DFT results

Compound; Case; Method; Remark; Result
bare TiN(100); "reaction [C2H6N]* + Mo(CO)6 → [C2H6N]Mo(CO)5* + CO at a full inhibitor layer of bis(dimethylamino)dimethylsilane (bound by SiMe2(NMe2)2 → SiC4H12N* + C2H6N*; 1.1 per nm²), 1.78 nm² cell"; r2SCAN+rVV10; an unconfirmed saddle; "Bader charge of the reacting N atom at the transition state -1.11 e; Bader charge of the reacting Mo atom at the transition state 1.44 e; Bader charge of the reacting C atom at the transition state 0.77 e"
bare Mo(110); "reaction [C12H28NSi]* + MoO2Cl2 → Cl* + [C12H28NSi]MoO2Cl* at a full inhibitor layer of (dimethylamino)dimethyl(octyl)silane (bound by SiMe2(nOct)(NMe2) → SiC12H28N* + ½ H2; 2.6 per nm²), 1.54 nm² cell, gas at 10 Pa"; transition-state theory on rev-vdW-DF2//r2SCAN+rVV10; "not checked against measurements; from a constrained structure, not a true saddle; the adsorbed precursor is ionized, so this holds only at about one per cell; the product can fall back, so it assumes a further step that takes 1 s; the top may be a constrained point on the way into the layer; with estimated vibrations"; "log10 of the net rate per site in s⁻¹, ignoring competing reactions (250 °C) -11.0; log10 of the net rate per site in s⁻¹, ignoring competing reactions (400 °C) -11.8; log10 of the net rate per site in s⁻¹, ignoring competing reactions (550 °C) -12.2"
bare Cu(110); "reaction HfCl4 → HfCl3* + Cl* at a full inhibitor layer of aniline (bound by aniline → C6H6N* + ½ H2; 3.7 per nm²), 1.08 nm² cell"; rev-vdW-DF2//r2SCAN+rVV10; "not checked against measurements; the inhibitors move aside, over an unknown barrier"; reaction energy (from the separated reactants to the adsorbed products) -0.35 eV
Ge(100)-(2×1), with one H on each dimer atom; reaction Ge-H* + HfCl4 → Ge-HfCl3* + HCl, 1.28 nm² cell; r2SCAN+rVV10; -; "H-Cl distance at the transition state (a bond that the reaction forms) 1.41 Å; Hf-Ge distance at the transition state (a bond that the reaction forms) 2.78 Å; Ge-H distance at the transition state (a bond that the reaction breaks) 2.07 Å; lower bound on the transition state's imaginary frequency 240 cm-1"
amorphous SiO₂ with a methylated surface, used as a model of SiOCH, having 2.8 Si-CH₃ and 1.4 OH per square nanometer; "reaction O-H* + Al(iBu)3 → O-Al(iBu)2* + isobutane (Al(iBu)3 = triisobutylaluminium) at a full inhibitor layer of (dimethylamino)trimethylsilane (bound by SiMe3(NMe2) + H* → SiC3H9* + C2H7N; 0.7 per nm²), 1.45 nm² cell"; ωB97M-V//r2SCAN+rVV10; "not checked against measurements; one patch of a glass that a learned potential made; the slab may have a lower form"; "transition-state energy (relative to the separated reactants) 0.62 eV; activation barrier (from the adsorbed state) 1.59 eV; shift of the transition-state energy by the inhibitor (inhibited less uninhibited surface, each at its best site) 1.56 eV; reaction energy (from the separated reactants to the adsorbed products) -1.88 eV; reaction energy (from the separated reactants to the separated products) -1.49 eV"
H-passivated Si(100)-2×1 with each dimer atom bonded to one H; bis(tert-butylimido)bis(dimethylamido)molybdenum adsorbed, 2.36 nm² cell; transition-state theory on r2SCAN+rVV10; not checked against measurements; log10 of the rate constant of molecular desorption in s⁻¹ (150 °C) 12.6
amine-functionalized monoclinic HfO₂(001) bearing 3.8 bridging NH₂ and 3.8 bridging OH groups per square nanometer; "reaction N-H* + HfCl4 → N-HfCl3* + HCl at a full inhibitor layer of butanethiol (bound by BuSH + NH2* → C4H9S* + NH3; 3.8 per nm²), less one molecule per cell,, 1.06 nm² cell, gas at 10 Pa"; transition-state theory on rev-vdW-DF2//r2SCAN+rVV10; "not checked against measurements; an unconfirmed saddle; the slab has a lower form; with estimated vibrations"; log10 of the rate constant of the reaction from the adsorbed state in s⁻¹ (250 °C) -7.1
bare NiSi(010) surface, indexed in Pnma with b as the shortest axis; tricarbonyl(2,3-dimethylbutadiene)ruthenium adsorbed, 1.13 nm² cell; transition-state theory on r2SCAN+rVV10; "not checked against measurements; a lower, reacted state exists; includes a rearrangement of the surface; the slab has a lower form"; "Arrhenius activation energy of molecular desorption (250 °C) 2.13 eV; log10 of the prefactor of molecular desorption in s⁻¹ (250 °C) 21.7; log10 of the rate constant of molecular desorption in s⁻¹ (150 °C) -3.7; log10 of the rate constant of molecular desorption in s⁻¹ (250 °C) 1.2; log10 of the rate constant of molecular desorption in s⁻¹ (350 °C) 4.5; log10 of the rate constant of molecular desorption in s⁻¹ (450 °C) 6.8"
uncovered cubic TaN(100) in a distorted form; "reaction Ru(dmbd)(CO)3 → C9H9O3Ru* + H* (by C-H scission, on the surface's metal atoms; Ru(dmbd)(CO)3 = tricarbonyl(2,3-dimethylbutadiene)ruthenium), 1.54 nm² cell"; optB88-vdW//r2SCAN+rVV10; "not checked against measurements; a structure isn't fully relaxed; its electronic state is in doubt; other bonds change too; the ideal slab's distortion is peculiar to this cell"; reaction energy (from the separated reactants to the adsorbed products) -2.85 eV
clean (110) surface of tungsten; "reaction [C6H12BO2]* + HfCl4 → Cl* + [C6H12BO2]HfCl3* at a full inhibitor layer of pinacolborane (bound by HBpin → BC6H12O2* + ½ H2; 2.7 per nm²), 1.48 nm² cell"; optB88-vdW//r2SCAN+rVV10; not checked against measurements; reaction energy (from the separated reactants to the adsorbed products) -0.81 eV
amorphous Al2O3 with 7.2 OH per nm², carrying the product of O-H* + Ru(EtCp)(NC4H4) → O-Ru(EtCp)* + pyrrole; reaction Ru(EtCp)* + H2 → RuH* + EtCpH, 1.11 nm² cell, gas at 10 Pa; transition-state theory on r2SCAN+rVV10; "not checked against measurements; from a constrained structure, not a true saddle; one patch of a glass that a learned potential made; the precursor's own reaction is doubtful; the reference surface relaxed to a lower form; the slab has a lower form; with estimated vibrations"; "log10 of the prefactor of the reaction from the adsorbed state in s⁻¹ (250 °C) 13.1; log10 of the rate constant of the reaction from the adsorbed state in s⁻¹ (250 °C) 4.5"
clean (111) surface of iridium; "reaction Ru(EtCp)2 → C14H17Ru* + H* (by C-H scission; Ru(EtCp)2 = bis(ethylcyclopentadienyl)ruthenium), 1.02 nm² cell"; rev-vdW-DF2//r2SCAN+rVV10; not checked against measurements; reaction energy (from the separated reactants to the adsorbed products, with the surface annealed) -2.24 eV
non-crystalline Si₃N₄ with 4.3 surface NH₂ and 4.3 surface NH per square nanometer; "HfCl4 adsorbed on a full inhibitor layer of octylphosphonic acid (bound by OctPO3H2 + NH2* → PC8H18O3* + NH3; 4.3 per nm²), less one molecule per cell,, 1.16 nm² cell, gas at 10 Pa"; transition-state theory on rev-vdW-DF2//r2SCAN+rVV10; "not checked against measurements; one patch of a glass that a learned potential made; the reference layer relaxed to a lower form; the slab has a lower form; with estimated vibrations"; log10 of the equilibrium fractional coverage by the intact molecule, ignoring reactions (250 °C) -10.4
clean (0001) surface of ruthenium; "bis(hexafluoroacetylacetonato)copper adsorbed on a full inhibitor layer of (dimethylamino)trimethylsilane (bound by SiMe3(NMe2) → SiC5H14N* + ½ H2; 1.9 per nm²), 1.57 nm² cell, gas at 10 Pa"; transition-state theory on r2SCAN+rVV10; "not checked against measurements; the adsorbed precursor is ionized, so this holds only at about one per cell; with estimated vibrations"; log10 of the equilibrium fractional coverage by the intact molecule, ignoring reactions (250 °C) -4.2
amorphous MoO3 with 4.1 OH per nm² (a model of molybdenum's native oxide), carrying the product of O-H* + Ru(dmpd)2 → O-Ru(dmpd)* + Hdmpd; reaction Ru(dmpd)* + H2 → RuH(dmpd)* + H* (with that H on an atom that held the fragment), 1.46 nm² cell; r2SCAN+rVV10; "not checked against measurements; one patch of a glass that a learned potential made; the precursor's own reaction is doubtful"; reaction energy (from the separated reactants to the adsorbed products) -0.53 eV
native cobalt oxide, modelled as wurtzite CoO(0001) with 5.7 bridging OH/nm²; "reaction O-H* + Hf(NMe2)4 → O-Hf(NMe2)3* + HNMe2 (Hf(NMe2)4 = tetrakis(dimethylamido)hafnium) at a full inhibitor layer of butylphosphonic acid (bound by BuPO3H2 → PC4H10O3* + H*; 2.8 per nm²), less one molecule per cell,, 1.40 nm² cell, gas at 10 Pa"; transition-state theory on rev-vdW-DF2//r2SCAN+rVV10; "not checked against measurements; a product has no bond to the surface, and might desorb; from a constrained structure, not a true saddle; the true top may be higher; this method nearly closes the oxide's gap; with estimated vibrations"; log10 of the reverse rate constant in s⁻¹ (250 °C) 4.1
OH/H-terminated Si₀.₅Ge₀.₅(100) (Si-OH and Ge-H on every dimer, alternating from side to side along the row); reaction O-H* + MoCl5 → O-MoCl4* + HCl, 1.22 nm² cell; optB88-vdW//r2SCAN+rVV10; "r2SCAN+rVV10 missed its lab check on barriers; one random arrangement of the alloy"; "activation barrier (from the adsorbed state) 0.69 eV; transition-state energy (relative to the separated reactants) -1.00 eV"
amorphous WO₃ with 4.1 × 10¹⁴ OH/cm² (model of W native oxide); "reaction O-[C5H13O2Si]* + HfCl4 → O-HfCl3* + [C5H13O2Si]Cl at a full inhibitor layer of trimethoxy(propyl)silane (bound by Si(nPr)(OMe)3 + H* → SiC5H13O2* + CH4O; 2.0 per nm²), 1.46 nm² cell"; ωB97M-V//r2SCAN+rVV10; "not checked against measurements; from a constrained structure, not a true saddle; one patch of a glass that a learned potential made"; "transition-state energy (relative to the separated reactants) 1.22 eV; activation barrier (from the adsorbed state) 2.32 eV"
fully OH-covered 4H-SiC(0001) with one OH on each top Si site; reaction O-H* + Hf(OtBu)4 → O-Hf(OtBu)3* + tBuOH (Hf(OtBu)4 = tetrakis(tert-butoxo)hafnium), 1.80 nm² cell, gas at 10 Pa; transition-state theory on ωB97M-V//r2SCAN+rVV10; "r2SCAN+rVV10 missed its lab check on sticking probabilities; on the hexagonally stacked one of this polytype's two terraces"; "log10 of the net rate per site in s⁻¹, ignoring competing reactions (150 °C) -1.0; log10 of the net rate per site in s⁻¹, ignoring competing reactions (250 °C) -2.2; log10 of the net rate per site in s⁻¹, ignoring competing reactions (350 °C) -3.0; log10 of the net rate per site in s⁻¹, ignoring competing reactions (450 °C) -3.6"
disordered RuO2 layer on Ru(0001), with 3.8 OH per nm² (a model of ruthenium's native oxide), carrying the product of O-H* + Mo(NMe2)4 → O-Mo(NMe2)3* + HNMe2; reaction Mo(NMe2)3* + H2 → MoH(NMe2)2* + HNMe2, 1.57 nm² cell, gas at 10 Pa; transition-state theory on rev-vdW-DF2//r2SCAN+rVV10; "not checked against measurements; its electronic state is in doubt; one patch of a glass that a learned potential made; the precursor's own reaction is doubtful"; "Arrhenius activation energy of the reaction from the adsorbed state (250 °C) 2.16 eV; log10 of the rate constant of the reaction from the adsorbed state in s⁻¹ (250 °C) -10.5; log10 of the reverse rate constant in s⁻¹ (250 °C) -0.8; Arrhenius activation energy of desorption of the gaseous product (250 °C) 0.60 eV; log10 of the rate constant of desorption of the gaseous product in s⁻¹ (250 °C) 12.1; log10 of the reaction probability per collision (250 °C) -21.6"
amorphous Ta₂O₅ carrying chemisorbed O-Ru(EtCp)* (from Ru(EtCp)(dmpd) + O-H*, Hdmpd eliminated), 4.7 OH per nm²; reaction Ru(EtCp)* + H2 → RuH(EtCp)* + H* (with that H on an atom that held the fragment), 1.27 nm² cell, gas at 10 Pa; transition-state theory on optB88-vdW//r2SCAN+rVV10; "not checked against measurements; a bond of the adsorbed molecule is much longer than in the gas; one patch of a glass that a learned potential made; the precursor's own reaction is doubtful; the slab has a lower form"; "Arrhenius activation energy of the reaction from the adsorbed state (250 °C) 1.19 eV; log10 of the rate constant of the reaction from the adsorbed state in s⁻¹ (250 °C) 1.5; log10 of the forward rate per site in s⁻¹, ignoring the reverse reaction (250 °C) -6.0"
hydroxylated monoclinic ZrO2(-111), with 4.5 bridging OH per nm², carrying the product of Mo(C6H6)2 → Mo(C6H6)* + C6H6; H2 adsorbed, 1.33 nm² cell; transition-state theory on ωB97M-V//r2SCAN+rVV10; "not checked against measurements; the precursor's own reaction is doubtful"; "Arrhenius activation energy of molecular desorption (250 °C) 0.04 eV; log10 of the rate constant of molecular desorption in s⁻¹ (150 °C) 12.7; log10 of the rate constant of molecular desorption in s⁻¹ (250 °C) 12.8; log10 of the rate constant of molecular desorption in s⁻¹ (350 °C) 12.8; log10 of the rate constant of molecular desorption in s⁻¹ (450 °C) 12.8"
bare Cu(110) versus methylated amorphous SiO2 (a model of SiOCH), with 2.8 Si-CH3 and 1.4 OH per nm²; initial uptake of bis(ethylcyclopentadienyl)ruthenium with no inhibitor, precursor at 10 Pa; transition-state theory on r2SCAN+rVV10 (no better than guessing on published processes); "this method missed its lab check on sticking probabilities; first steps on ideal surfaces, not a film's selectivity; one patch of a glass that a learned potential made; the slab may have a lower form; this approach missed its lab check on selectivity; uptake on Cu(110) may be too high; uptake on SiOCH may be too high"; "log10 of the uptake rate on Cu(110) over that on SiOCH (250 °C) 18.5; log10 of the uptake rate on Cu(110) over that on SiOCH (350 °C) 15.1"